Within r2SCAN-D4//ωB97X-D3(BJ), the gas-phase dissociative electron attachment e⁻ + GaMe2(iPr-amd) → GaMe(iPr-amd) + CH3⁻ (iPr-amd: N,N'-diisopropylacetamidinato) (remark: not checked against measurements) is found to have a thermochemical threshold at 0 K of 3.19 eV. A nearest-neighbor Sc<sub>Hf</sub>–Sn<sub>Hf</sub> pair in monoclinic hafnia (charge 0, spin 1/2, about C1 symmetry, nucleus: Sn with 7 O at 2.03 to 2.42 Å, part of the defect, 5.83 Å from the atom with the most spin) was studied in HSE06 hybrid DFT (remark: the isotropic part lacks core polarization), where its tin-119 hyperfine tensor eigenvalue with the smallest absolute value equals 2.28 MHz, its ¹¹⁹Sn HFC tensor principal value (second largest in magnitude) equals 2.51 MHz and its largest-magnitude principal value of the ¹¹⁹Sn hyperfine tensor equals 2.74 MHz.